Si: the Si(001) surface with 1 N and 1 H added, and 3 Si removed, structure a7bda8 / DFT-r2SCAN / energy relative to the starting structure: -1.96 eV